Calculated properties

Within DFT-LDA, the (111) surface of TaH2 in Fm-3m (5.2 Å film) is found to have a surface energy of 1.50 J/m2. The (110) facet of tetragonal Ba5Zn4Ga in P4/mmm (8.5 Å thin film) was studied in HSE12s (remark: doubtful: it includes the strain energy of another functional's geometry), where its surface energy equals 0.45 J/m2.